Calculated properties

| formula | space group | system | method | remark | result |
|---|---|---|---|---|---|
| clean Pt(111) | - | one impact of a neutral 6.8 eV Xe atom, projectile launched 45° from the normal, aimed to miss one top-layer platinum atom by 1.61 Å and another by 0.84 Å, 0 K substrate, taken when the projectile feels the strongest force | RPBE on r2SCAN geometries | not checked against measurements; one trajectory, not a mean | potential energy V (zero for the slab at rest with the projectile far away) 2.98 eV |
| amorphous In-Ga-Zn oxide (In:Ga:Zn = 4:2:3) | - | In atom (bonded to 6 O at 2.09 to 2.23 Å), defect-free, quenched sample 5 | r2SCAN with semicore states | such values missed their lab check, which had only other elements; a learned potential made the glass | C_Q(¹¹⁵In) -191 MHz |
| alpha-Al2O3 | R-3c | vacancy of O next to a vacancy of O, charge +1, spin 1/2, about Ci symmetry | DFT-HSE06 | - | total spin population on the Al atoms 0.71 electrons; total spin population on the O atoms 0.29 electrons |
| rutile GeO₂ | - | point defect C(O), neutral defects, 1 × 10²⁰ cm⁻³, directionally averaged | HSE06 (partly with r2SCAN force constants) + T-matrix and Boltzmann transport | the same calculation in r2SCAN missed its lab check; the change in the bonds probably reaches beyond the atoms calculated | phononic thermal conductivity kph at 200 K 75.0 W/(m K); phononic thermal conductivity kph at 400 K 33.0 W/(m K); phononic thermal conductivity kph at 600 K 21.3 W/(m K) |
| the reaction CH2CHCO* + O* → CHCHCO* + OH* on Ru(0001) | - | - | rev-vdW-DF2 | not checked against measurements | reaction energy with each species adsorbed separately 0.37 eV |
| AlMe2Cl adsorbed on GaAs(110), with one OH on each top Ga and one H on each top As | - | coverage 0.74 per nm², reacted: AlC2H8OCl (with H2O from the surface, on Ga) | RPBE-D3//r2SCAN+rVV10 | not checked against measurements; counts from the monomer, though the vapour can be largely dimers; the surface is metastable, as it has a lower form; other products may be lower | reactive adsorption energy from the gas (negative if exothermic) -1.84 eV |
| monoclinic P21/c HfO₂ doped with 12.5% Si on the cation sites | - | cell and ions relaxed to zero stress, single Hf₂₈Si₄O₆₄ SQS cell | r2SCAN+rVV10 | the monoclinic phase is strongly distorted | monoclinic angle 96.9 degrees; volume per cation site 33.68 Å^3 |
| Hf₀.₅Zr₀.₅O₂:Lu (Pca2₁, 6.25% cation-site substitution, 1.56% of O sites vacant for charge balance) | - | zero external stress, one special quasi-random Hf₁₅Zr₁₅Lu₂O₆₃ cell, domain-wall-free switching with interchange of the spacer and polar layers | DFT-PBEsol | the same calculation in r2SCAN+rVV10 missed its lab check; real films switch at far lower fields | intrinsic switching field from the maximum slope of the energy path, forward 10.4 MV/cm; intrinsic coercive field from the maximum slope of the switching path, backward 9.8 MV/cm |